## tetragonal LaYInGa in P4mm, (110)-oriented surface, 13.0 Å film
r²SCAN results
surface energy per unit area: 0.9 J m-2

## L12 YPd3 in Pm-3m, (111) surface, 9.4 Å film
PET-OMAD-S (machine-learned potential) results
surface energy per unit area: 1.4 J m-2

## HfSnO4 in P2/c, (010) surface, 11.5 Å film
SevenNet-0 (machine-learned potential) results
surface energy per unit area: 1.3 J m-2

## tetragonal Ru2RhAl3 in P4/mmm, (110)-oriented surface, 8.4 Å film
r²SCAN+D3(BJ) results
surface energy per unit area: 2.8 J m-2

## tetragonal ScZr2Zn5 in I4/mmm, (100)-oriented surface, 8.9 Å film
DFT-LDA results
remark: doubtful: it includes the strain energy of another functional's geometry
surface energy per unit area: 2.0 J m-2

## tetragonal SrPdAl3 in I4mm, (100)-oriented surface, 8.7 Å film
optB86b-vdW results
remark: doubtful: it includes the strain energy of another functional's geometry
surface energy per unit area: 1.2 J m-2

## SrLaCuTe3 in P21/m, (010) surface, 8.7 Å film
r²SCAN results
surface energy per unit area: 0.5 J m-2

## MoRu4Co in P-6m2, (11-20) surface, 8.1 Å film
r²SCAN results
surface energy per unit area: 2.9 J m-2

## Pd2In in Pnma, (001) surface, 12.4 Å film
GGA-PBEsol results
surface energy per unit area: 1.4 J m-2

## tetragonal TaAu2Cu in P4mm, (110)-oriented surface, 8.1 Å film
GGA-PBEsol results
surface energy per unit area: 1.8 J m-2

## CdSiP2 in I-42d, (110) surface, 10.0 Å film
HSE results
surface energy per unit area: 0.8 J m-2

## PuSb2 in Cmce, (110) surface, 6.5 Å film
PBEsol+SOC results
surface energy per unit area: 0.8 J m-2

## orthorhombic Tl2TiO3 in Pnma, (100)-oriented surface, 12.6 Å film
GGA-PBEsol results
surface energy per unit area: 0.3 J m-2

## monoclinic ordered Cd0.5Zn0.5Se0.5Te0.5 in Cc, (010)-oriented surface, 8.6 Å film
PET-OMAD-S (machine-learned potential) results
surface energy per unit area: 0.3 J m-2

## tetragonal Zr2O in P4_2/mnm, (001)-oriented surface, 8.1 Å film
SevenNet-0 (machine-learned potential) results
surface energy per unit area: 1.4 J m-2

## Mg4Ag3Ge in R-3m, (11-20) surface, 7.0 Å film
HSE results
remark: doubtful: it includes the strain energy of another functional's geometry
surface energy per unit area: 0.7 J m-2

## orthorhombic SnPtO4 in Cmmm, (010)-oriented surface, 13.2 Å film
optB88-vdW results
remark: doubtful: it includes the strain energy of another functional's geometry
surface energy per unit area: 1.2 J m-2

## orthorhombic Sc5Sb4Se in Immm, (100)-oriented surface, 8.1 Å film
r²SCAN+SOC results
remark: doubtful: it includes the strain energy of another functional's geometry
surface energy per unit area: 1.1 J m-2

## orthorhombic TaWMo2 in Immm, (010)-oriented surface, 4.5 Å film
GGA-PBEsol results
surface energy per unit area: 3.1 J m-2

## CsRhSe2 in P-3m1, (11-20) surface, 7.7 Å film
r²SCAN+D3(BJ)-ATM results
surface energy per unit area: 0.6 J m-2

## tetragonal WZnAl2 in I-4m2, (100)-oriented surface, 5.5 Å film
r²SCAN+D3(BJ) results
surface energy per unit area: 2.8 J m-2

## hexagonal Yb5Si3 in P6_3/mcm, (10-11)-oriented surface, 7.1 Å film
r²SCAN results
remark: doubtful: the cells may differ in a second way, such as a distortion that only some of them made, so their differences needn't come from the stated change
surface energy per unit area: 1.1 J m-2

## Ta2Mo5 in R-3m, (0001) surface, 12.8 Å film
r²SCAN results
surface energy per unit area: 3.1 J m-2

## orthorhombic LaYPt2 in Amm2, (010)-oriented surface, 7.6 Å film
GGA-PBEsol results
surface energy per unit area: 1.3 J m-2

## orthorhombic MgLa2 in Cmcm, (001)-oriented surface, 8.6 Å film
HSE results
remark: doubtful: it includes the strain energy of another functional's geometry
surface energy per unit area: 0.8 J m-2

## BaCoSi2 in Pmmn, (100) surface, 9.7 Å film
r²SCAN+rVV10 results
surface energy per unit area: 1.3 J m-2

## orthorhombic IrRh in Pmmn, (010)-oriented surface, 11.4 Å film
rev-vdW-DF2 results
remark: doubtful: it includes the strain energy of another functional's geometry
surface energy per unit area: 3.1 J m-2

## orthorhombic Zr2CSi in Pmn2_1, (100)-oriented surface, 6.4 Å film
r²SCAN results
remark: doubtful: it includes the strain energy of another functional's geometry
surface energy per unit area: 1.6 J m-2

## cubic ScHfIrCu in F-43m, (110)-oriented surface, 11.4 Å film
rev-vdW-DF2 results
remark: doubtful: it includes the strain energy of another functional's geometry
surface energy per unit area: 1.7 J m-2

## AlB5N6 in C2, (100) surface, 11.9 Å film
HSE results
surface energy per unit area: 2.3 J m-2

## orthorhombic Sc2TiO5 in Cmcm, (001)-oriented surface, 20.0 Å film
GGA-PBEsol results
surface energy per unit area: 1.1 J m-2

## trigonal ordered Mg0.5Cd0.5S0.5Se0.5 in P3m1, (11-20)-oriented surface, 6.3 Å film
mBEEF results
remark: doubtful: it includes the strain energy of another functional's geometry
surface energy per unit area: 0.4 J m-2